Compound, Symmetry, Theory, Remark, Heat of formation [eV atom⁻¹]
Pt3Se4Te2, No. 156, SevenNet-l3i5 (machine-learned potential), doubtful: it includes the strain energy of another functional's geometry, -0.35